Computed values

We ran DFT-r2SCAN on BaPt4Al (space group No. 216) and found that its lowest zone-center optical phonon frequency (negative if imaginary) is -88.18 cm^-1.